| Formula | Case | Theory | Remark | Result |
|---|---|---|---|---|
| O transfer from adsorbed cyclo[CH(O)CH₂CH₂CHCHCH₂CH₂CH] to the Ir(211) surface to form adsorbed cod | cod: 1,5-cyclooctadiene | harmonic transition-state theory on optB88-vdW//rev-vdW-DF2 | the same calculation in rev-vdW-DF2 missed its lab check on barriers | log10 of the forward rate constant in s⁻¹ (200 °C) 3.8; log10 of the forward rate constant in s⁻¹ (300 °C) 5.6; log10 of the forward rate constant in s⁻¹ (400 °C) 6.8; log10 of the backward rate constant in s⁻¹ (300 °C, per site at unit coverages) -3.5 |
| dissociation of SiOC(CH₃)(CHC(CH₃)(O))* into acac* and Si* on Mo(111) | acac: acetylacetonate | harmonic transition-state theory on r2SCAN+rVV10//rev-vdW-DF2 | the same calculation in rev-vdW-DF2 missed its lab check on barriers; the barrier may be too low, as DFT didn't follow the whole path | log10 of the forward rate constant in s⁻¹ (200 °C) 7.8; log10 of the forward rate constant in s⁻¹ (300 °C) 8.8; log10 of the forward rate constant in s⁻¹ (400 °C) 9.4; log10 of the backward rate constant in s⁻¹ (300 °C, per site at unit coverages) 0.6 |
| surface reaction AlH₃(N(CH₃)₃)(ads) → AlH₃(ads) + N(CH₃)₃(ads) on Ru(0001) | - | harmonic transition-state theory on optB88-vdW//rev-vdW-DF2 | the same calculation in rev-vdW-DF2 missed its lab check on barriers; it probably has a faster way to split | log10 of the forward rate constant in s⁻¹ (200 °C) 1.1; log10 of the forward rate constant in s⁻¹ (300 °C) 3.3; log10 of the forward rate constant in s⁻¹ (400 °C) 4.9; log10 of the backward rate constant in s⁻¹ (300 °C, per site at unit coverages) 7.3; log10 of the reaction probability per collision from the gas (300 °C) 0.0 |
| CH₃CO* dissociation into CH₃* and CO* on Rh(211) | - | harmonic transition-state theory on optB88-vdW//rev-vdW-DF2 | the same calculation in rev-vdW-DF2 missed its lab check on barriers | log10 of the forward rate constant in s⁻¹ (200 °C) 4.6; log10 of the forward rate constant in s⁻¹ (300 °C) 6.1; log10 of the forward rate constant in s⁻¹ (400 °C) 7.1; log10 of the backward rate constant in s⁻¹ (300 °C, per site at unit coverages) 0.0 |
| H loss from CNH₂* to give CNH* and H* on the Si-terminated (101̄1) facet of hexagonal-phase MoSi₂ | - | harmonic transition-state theory on rev-vdW-DF2 | this method missed its lab check on barriers; the barrier may be too low, as DFT didn't follow the whole path | log10 of the forward rate constant in s⁻¹ (200 °C) 2.6; log10 of the forward rate constant in s⁻¹ (300 °C) 4.3; log10 of the forward rate constant in s⁻¹ (400 °C) 5.6; log10 of the backward rate constant in s⁻¹ (300 °C, per site at unit coverages) 1.6 |
| reaction Al(CH3CH(CH2)CH3)(CH3CH(CH3)O)* → Al(CH3CH(CH2)CH3)* + CH3CH(CH3)O* on Al-terminated Al3Ti(110) | - | harmonic transition-state theory on r2SCAN+rVV10//rev-vdW-DF2 | the same calculation in rev-vdW-DF2 missed its lab check on barriers; the saddle has no imaginary mode on a rigid slab | log10 of the forward rate constant in s⁻¹ (200 °C) 4.0; log10 of the forward rate constant in s⁻¹ (300 °C) 5.4; log10 of the forward rate constant in s⁻¹ (400 °C) 6.5; log10 of the backward rate constant in s⁻¹ (300 °C, per site at unit coverages) 8.4 |
| reaction Ti(cyclo[CCHCHCHCH])* → Ti* + cyclo[CCHCHCHCH]* on Si-terminated C54-TiSi2(111) | - | harmonic transition-state theory on RPBE//rev-vdW-DF2 | - | log10 of the forward rate constant in s⁻¹ (200 °C) -6.9; log10 of the forward rate constant in s⁻¹ (300 °C) -3.3; log10 of the forward rate constant in s⁻¹ (400 °C) -0.7 |
| the reaction CH2CH* + O* → C2H2* + OH* on Co(0001) | - | harmonic transition-state theory on optB88-vdW//rev-vdW-DF2 | the same calculation in rev-vdW-DF2 missed its lab check on barriers | log10 of the forward rate constant in s⁻¹ (200 °C, per site at unit coverages) 3.9; log10 of the forward rate constant in s⁻¹ (300 °C, per site at unit coverages) 5.6; log10 of the forward rate constant in s⁻¹ (400 °C, per site at unit coverages) 6.7; log10 of the backward rate constant in s⁻¹ (300 °C, per site at unit coverages) 2.0 |